Calculated properties

* Hf2 O8 Si1 Sn1 (Immm), Sn_Hf⁰ defect, supercell of 36 atoms: PBEsol avg. 1NN radial relaxation around the defect (+ outward, − inward) 0.007 Å, largest displacement of a host atom 0.029 Å
* Mo1 Te4 W1 (P3̄m1), W_Te⁰ defect (site 2 of 4), supercell of 36 atoms: rev-vdW-DF2 avg. 1NN radial relaxation around the defect (+ outward, − inward) -0.258 Å, largest displacement of a host atom 0.259 Å
* WGeSi (I4mm), neutral W-on-Ge antisite, 27-atom cell: PBEsol avg. 1NN radial relaxation around the defect (+ outward, − inward) -0.015 Å, largest displacement of a host atom 0.060 Å
* K3AuGe4 (Pmmn), neutral Ge vacancy (site 2 of 2), 32-atom cell: r2SCAN avg. 1NN radial relaxation around the defect (+ outward, − inward) -0.051 Å, largest displacement of a host atom 0.531 Å
* TaNb5C2N4 (P1), neutral N vacancy (site 3 of 4), 24-atom cell: PBEsol avg. 1NN radial relaxation around the defect (+ outward, − inward) 0.006 Å, largest displacement of a host atom 0.042 Å
* Ni1 P4 Si3 (I4̄2m), V_Si⁰ defect (site 1 of 2), supercell of 32 atoms: PBEsol avg. 1NN radial relaxation around the defect (+ outward, − inward) -0.205 Å, largest displacement of a host atom 0.218 Å
* cubic BaZrO₃, Ba_Zr⁰ defect, supercell of 35 atoms: PBE avg. 1NN radial relaxation around the defect (+ outward, − inward) 0.255 Å, largest displacement of a host atom 1.519 Å
* PbCdTe2 (P1), neutral Cd vacancy (site 3 of 3), 24-atom cell: PBEsol avg. 1NN radial relaxation around the defect (+ outward, − inward) 0.016 Å, largest displacement of a host atom 0.190 Å
* Al3 In2 Sb5 (P1), In_Al⁰ defect (site 1 of 3), supercell of 30 atoms: PBE avg. 1NN radial relaxation around the defect (+ outward, − inward) 0.128 Å, largest displacement of a host atom 0.146 Å
* As1 Ga3 Sb2 (P3m1), Ga_As⁰ defect, supercell of 24 atoms: PBE avg. 1NN radial relaxation around the defect (+ outward, − inward) -0.047 Å, largest displacement of a host atom 0.066 Å
* Al2 As1 Ga1 Sb2 (Pm), V_As⁰ defect (next to 2 Al and 2 Ga), supercell of 24 atoms: PBE avg. 1NN radial relaxation around the defect (+ outward, − inward) -0.216 Å, largest displacement of a host atom 0.663 Å
* 1T-PtSe₂, V_Se⁰ defect, supercell of 27 atoms: PBE+D3(BJ) avg. 1NN radial relaxation around the defect (+ outward, − inward) 0.017 Å, largest displacement of a host atom 0.105 Å
* Fe1 I1 P1 (Pmn2₁), V_Fe⁰ defect, supercell of 24 atoms: PBEsol avg. 1NN radial relaxation around the defect (+ outward, − inward) 0.229 Å, largest displacement of a host atom 0.277 Å
* Al1 Ga1 In1 P3 (Cm), V_Ga⁰ defect, supercell of 36 atoms: PBE avg. 1NN radial relaxation around the defect (+ outward, − inward) -0.074 Å, largest displacement of a host atom 0.196 Å
* B1 N1 (P6̄m2), V_B⁰ defect (site 1 of 2), supercell of 48 atoms: rev-vdW-DF2 avg. 1NN radial relaxation around the defect (+ outward, − inward) 0.071 Å, largest displacement of a host atom 0.071 Å
* Al7As4Sb3 (R3m), neutral Al vacancy (site 2 of 7), 42-atom cell: PBEsol avg. 1NN radial relaxation around the defect (+ outward, − inward) -0.380 Å, largest displacement of a host atom 0.430 Å
* Al1 In2 P3 (P3m1), V_Al⁰ defect, supercell of 24 atoms: PBE avg. 1NN radial relaxation around the defect (+ outward, − inward) 0.096 Å, largest displacement of a host atom 0.336 Å
* Ag2 Cl6 Re1 (R3̄), V_Ag⁰ defect, supercell of 36 atoms: rVV10 (remark: not the ground state) avg. 1NN radial relaxation around the defect (+ outward, − inward) -0.108 Å, largest displacement of a host atom 0.383 Å
* As1 B1 In1 P1 (P3m1), V_In⁰ defect, supercell of 36 atoms: PBEsol avg. 1NN radial relaxation around the defect (+ outward, − inward) -0.396 Å, largest displacement of a host atom 0.563 Å
* S3 Te1 W2 (P3m1), V_W⁰ defect (next to 6 S), supercell of 24 atoms: rev-vdW-DF2 avg. 1NN radial relaxation around the defect (+ outward, − inward) 0.037 Å, largest displacement of a host atom 0.090 Å
* Ge3 N8 Si3 (Pm), V_Ge⁰ defect (site 3 of 3), supercell of 28 atoms: PBEsol avg. 1NN radial relaxation around the defect (+ outward, − inward) 0.016 Å, largest displacement of a host atom 0.164 Å
* Ag1 Ge1 Sc1 (P31m), Ag_Ge⁰ defect (next to 3 Ag and 6 Sc), supercell of 27 atoms: r2SCAN avg. 1NN radial relaxation around the defect (+ outward, − inward) 0.036 Å, largest displacement of a host atom 0.083 Å
* KRb2Au3Sb2 (#166), neutral antisite Rb on the K sublattice, simulation box of 32 atoms: PBEsol avg. 1NN radial relaxation around the defect (+ outward, − inward) 0.006 Å, largest displacement of a host atom 0.015 Å
* Mg7 O8 Zn1 (C2/m), V_O⁰ defect (site 4 of 4), supercell of 32 atoms: PBE avg. 1NN radial relaxation around the defect (+ outward, − inward) -0.019 Å, largest displacement of a host atom 0.524 Å
* Ge1 N4 Si2 (Imma), V_Si⁰ defect (6-fold site), supercell of 28 atoms: PBEsol avg. 1NN radial relaxation around the defect (+ outward, − inward) 0.185 Å, largest displacement of a host atom 0.266 Å
* TaP2 (I4/mmm), neutral Ta-on-P antisite, 27-atom cell: PBE avg. 1NN radial relaxation around the defect (+ outward, − inward) 0.021 Å, largest displacement of a host atom 0.282 Å
* Zn4SnSiO8 (F-43m), neutral Zn vacancy, 28-atom cell: PBE avg. 1NN radial relaxation around the defect (+ outward, − inward) 0.101 Å, largest displacement of a host atom 0.182 Å
* InGa2As3 (Cm), neutral In vacancy, under +0.8% of biaxial strain in the (10-10) plane ({211} on the underlying cubic axes), 24-atom cell: PBEsol avg. 1NN radial relaxation around the defect (+ outward, − inward) -0.321 Å, largest displacement of a host atom 0.416 Å
* zinc-blende InSb (F4̄3m), V_In⁰ defect, supercell of 32 atoms: PBE avg. 1NN radial relaxation around the defect (+ outward, − inward) -0.463 Å, largest displacement of a host atom 0.463 Å
* Co3O4 (Fd-3m), neutral Co vacancy (6-fold site), 28-atom cell: PBEsol avg. 1NN radial relaxation around the defect (+ outward, − inward) 0.160 Å, largest displacement of a host atom 0.199 Å
* N1 Ti1 Zr1 (Pmn2₁), V_Ti⁰ defect, supercell of 24 atoms: r2SCAN avg. 1NN radial relaxation around the defect (+ outward, − inward) 0.081 Å, largest displacement of a host atom 0.155 Å
* CaSO4 (P6222), neutral Ca vacancy, 36-atom cell: PBEsol avg. 1NN radial relaxation around the defect (+ outward, − inward) 0.070 Å, largest displacement of a host atom 0.154 Å